r²SCAN gives the (100) surface plane of cubic BaSrMgWO6 (No. 216) a surface energy of 1.26 J m⁻².